| Compound | Symmetry | System | Method | Result |
|---|---|---|---|---|
| BaPb2Te3 | P-3m1 | ε_biax = -0.5% in the (0001) plane | GLLB-SC | electron effective mass m* 0.22 m0 |
| Nb5W4 | I4/mmm | - | r2SCAN | DOS within ~0.2 eV of EF 0.774 states/eV per atom |